Computed values

Calculations on Y2NiCoO6 (space group R-3) with r²SCAN yield a mean spins with what they induce (Ni) of 1.73 μB and a mean spins with what they induce (Co) of 1.26 μB.
With r2SCAN+rVV10, we obtain for V2WS6 (space group C2/m) a sizes of spin moments (with spin-orbit coupling, V) of 0.86 μB.
With r2SCAN + SOC, we obtain for Y2Ru3Ga4 (space group Fmmm) a magnetic anisotropy constant of 0.95 MJ/m³ and a magnetic anisotropy energy of 0.32 meV per magnetic atom.
With HSE, we obtain for Na3NdPm2Te6 (space group C2/m) (remark: 4f levels left out) a calculated band gap of 1.71 eV.
With r2SCAN+U+rVV10, we obtain for Rb4FeTeCl12 (space group P4/mmm) a states at the Fermi level of 0.32 per eV per atom.
Calculations on Ta3MoSe2S6 (space group Imm2) with r2SCAN+rVV10 yield a mean Bader basin volume (Ta) of 12.6 Å³, a mean Bader basin volume (Mo) of 13.7 Å³, a mean Bader basin volume (Se) of 24.4 Å³ and a mean Bader basin volume (S) of 22.8 Å³.
Calculations on Y6ZnSi2 (space group Immm) with r²SCAN yield a formation energy of -0.53 eV/atom.
With r2SCAN+rVV10, we obtain for Cs2PbI3Cl (space group Immm) a volume of 48.1 Å³/atom.
Calculations on ScFe6Ge6 (space group P6/mmm) with r²SCAN yield a mean Bader charge (Sc) of 1.53 e, a mean Bader charge (Fe) of 0.14 e and a mean Bader charge (Ge) of -0.39 e.
Calculations on Ni21Pt2B6 (space group Fm-3m) with r²SCAN yield a nearest neighbours (Ni–B) of 2.06 Å, a nearest neighbours (Ni–Ni) of 2.39 Å and a nearest neighbours (Ni–Pt) of 2.43 Å.
Calculations on LaRh4B4 (space group P42/n) with r²SCAN yield a colour CIELAB (L*) of 75, a colour CIELAB (a*) of 2, a colour CIELAB (b*) of 2 and a colour CIELAB (C*) of 2.
With r²SCAN, we obtain for Ba4SrAg (space group P21/m) a formation energy of -0.07 eV/atom.